First-principles data

## cubic Mo3P (space group Pm-3n)
optB88-vdW results
heat of formation: -0.12 eV per atom

## HRhSe2 (space group Pmn21)
rVV10 results
Hill-averaged shear modulus G_H: 22.08 GPa
E_Hill: 55.26 GPa
isotropic Poisson ratio (VRH): 0.252

## MoSi2-type Cr2Al, (110) biaxial strain, ε = -1.6%
DFT-PBEsol results
lowest ω_opt(Γ) (< 0 if imaginary): 231.4 cm^-1

## monoclinic AgAlSiTe2Se2 (space group C2)
DFT-HSE06 results
calculated band gap: 2.54 eV